{"formula": "the aqueous cleavage of the Sn-O bond of Sn(OH)3-OSn(OH)3 (a cluster model of SnO2) by OH⁻", "case": "1 further explicit water, etchant at 1 mol/L, hydrolysis", "xc": "r2SCAN-D4/SMD//B3LYP-D4", "remark": "this method missed its lab check; the change with temperature is unreliable; the metal has fewer neighbors than in many solids, so may react far more easily than its film; the metal may hold too few waters; with so few waters the separated reactants lie too high, so the etchant seems too reactive; ωB97M-V's barriers on metals are below measured ones; forms with a further bridge, which can be much lower, were left out", "log10 of the Eyring rate constant per bond (s⁻¹) at 80 °C and 1 M etchant": 6.2}
{"formula": "aqueous-phase B–O bond-breaking reaction between HF and [BF3-OH]⁻", "case": "with 3 extra water molecules treated explicitly, 1 mol L⁻¹ etchant, direct pathway involving no adduct", "xc": "LC-ωPBE-D3(BJ)/SMD//B3LYP-D4", "remark": "this method missed its lab check; the change with temperature is unreliable", "log10 of the Eyring rate constant per bond (s⁻¹) at 80 °C and 1 M etchant": -5.7}